Crystal; Case; Theory; Remark; Result
a-InGaZnO4 model prepared by cooling at 270 K/ps; Zn atom (bonded to 5 O at 1.97 to 2.28 Å), defect-free, melt-quenched sample 7; HSE06 on r2SCAN geometries; "such values missed their lab check; a learned potential made the glass"; quadrupole coupling C_Q of ⁶⁷Zn -15.8 MHz
amorphous In-Ga-Zn oxide (In:Ga:Zn = 1:1:4); "Zn atom (bonded to 4 O; 3.36 Å from the defect) at an O vacancy (charge +2; the missing O was bonded to 4 Zn; nearest metals Zn at 2.0 Å, Zn at 2.1 Å, Zn at 2.2 Å, Zn at 2.8 Å and Zn at 3.3 Å)"; LAK on r2SCAN geometries; "such values missed their lab check; a learned potential made the glass"; quadrupole coupling C_Q of ⁶⁷Zn 16.5 MHz
amorphous In-Ga-Zn oxide (In:Ga:Zn = 1:1:2); "Zn atom (with a share of the trapped electrons; neighbours O at 1.94, 1.99 and 1.99 Å; nearest metal In at 2.53 Å; 4.38 Å from the defect) at interstitial H (charge -1; as a hydroxyl; nearest metals Zn at 2.6 Å, Zn at 2.6 Å, Ga at 2.6 Å, Ga at 2.6 Å and In at 2.9 Å)"; HSE06 on r2SCAN geometries; "such values missed their lab check; a learned potential made the glass; metals trap two of the electrons, and in HSE06 such forms are almost never as stable as charge +1; includes a lasting rearrangement of the glass"; "quadrupole coupling C_Q of ⁶⁷Zn 25.9 MHz; field-gradient asymmetry η 0.53"
amorphous In-Ga-Zn oxide (In:Ga:Zn = 1:3:6); "Zn atom (neighbours O at 1.85, 1.90 and 1.91 Å; nearest metal Zn at 2.97 Å; 2.32 Å from the defect) at an O vacancy (charge +2; the missing O was bonded to 1 In, 2 Ga and 1 Zn; nearest metals Zn at 2.3 Å, In at 2.6 Å, Ga at 2.8 Å, Ga at 2.9 Å and Ga at 3.1 Å)"; r²SCAN; "such values missed their lab check; a learned potential made the glass"; "quadrupole coupling C_Q of ⁶⁷Zn 57.7 MHz; field-gradient asymmetry η 0.14"
amorphous indium-zinc oxide (1:3 In:Zn); "Zn atom (bonded to 4 O; 2.90 Å from the defect) at an O vacancy holding one H (charge -1; as H on metal; the missing O was bonded to 1 In and 3 Zn; nearest metals Zn at 1.5 Å, Zn at 2.0 Å, Zn at 2.1 Å, In at 2.1 Å and In at 3.5 Å)"; r²SCAN; "such values missed their lab check; a learned potential made the glass; it may ionize in a larger cell; metals trap two of the electrons, and in HSE06 such forms are almost never as stable as charge +1"; "quadrupole coupling C_Q of ⁶⁷Zn 17.1 MHz; field-gradient asymmetry η 0.67"
amorphous Ga-Zn oxide (Ga:Zn = 1:1); "Zn atom (bonded to 3 O; to 4 O without the defect; 2.67 Å from the defect) at an O vacancy holding one H (charge +1; as H on metal; the missing O was bonded to 2 Ga and 2 Zn; nearest metals Ga at 1.8 Å, Zn at 2.0 Å, Ga at 2.5 Å, Zn at 2.7 Å and Zn at 2.9 Å)"; r²SCAN; "such values missed their lab check; a learned potential made the glass"; "quadrupole coupling C_Q of ⁶⁷Zn 50.4 MHz; field-gradient asymmetry η 0.31"
amorphous In-Ga-Zn-O (In:Ga:Zn = 2:1:3); "Zn atom (bonded to 4 O; 3.86 Å from the defect) at an O vacancy holding two H (charge 0; as two H on metals; the missing O was bonded to 1 In, 1 Ga and 2 Zn; nearest metals Ga at 1.9 Å, Zn at 2.1 Å, Zn at 2.1 Å, In at 2.4 Å and Zn at 3.3 Å)"; LAK on r2SCAN geometries; "such values missed their lab check; a learned potential made the glass"; quadrupole coupling C_Q of ⁶⁷Zn 25.7 MHz